Task: estimate the r2SCAN meta-GGA result for trigonal TmAgTe2 (space group P3m1, #156) (temperature: 300).
Answer: lattice thermal conductivity along c at 300 K by the Boltzmann equation in r2SCAN 0.64 W/(m K)

Q: What does r2SCAN+rVV10 give for In5As3Se3 (space group Cm) (temperature: 300)?
A: The lattice thermal conductivity along c at 300 K by the Boltzmann equation in r2SCAN is 5.49 W/(m K) and the rise in the lattice thermal conductivity in r2SCAN with dispersion forces at 300 K with one isotope of each element is 0.61 %.

Task: estimate the r2SCAN meta-GGA result for La2Sn2O7 pyrochlore (temperature: 300).
Answer: lattice thermal conductivity along c at 300 K by the Boltzmann equation in r2SCAN 7.36 W/(m K)

Task: estimate the r2SCAN meta-GGA result for Cu4CdZnSn2S8 (space group P-42m).
Answer: lattice thermal conductivity along c at 300 K by the Boltzmann equation in r2SCAN 5.97 W/(m K)

Task: estimate the r2SCAN meta-GGA result for monoclinic In2Si2O7 (space group C2/m, #12) (temperature: 300).
Answer: lattice thermal conductivity along c at 300 K by the Boltzmann equation in r2SCAN 10.65 W/(m K)

Q: What does r2SCAN meta-GGA give for tetragonal MgZnPtO4 (space group P4122, #91) (temperature: 300, grain: 20)?
A: The lattice thermal conductivity along c at 300 K by the Boltzmann equation in r2SCAN is 33.66 W/(m K).

Task: estimate the r2SCAN+rVV10 result for rhombohedral Sn3Te4 (space group R-3m, #166) (remark: without scattering by electrons; metallic, and in good metals electrons carry most of the heat; the lattice part leaves out scattering by electrons, so may be too high).
Answer: lattice thermal conductivity along c at 300 K by the Boltzmann equation in r2SCAN 0.50 W/(m K) and lattice thermal conductivity in r2SCAN with dispersion forces at 300 K in the best direction 2.2 W/(m K)

Task: estimate the r2SCAN+rVV10 result for tetragonal Zn3BeS4 (space group I-42m, #121) (temperature: 300).
Answer: lattice thermal conductivity along c at 300 K by the Boltzmann equation in r2SCAN 19.82 W/(m K)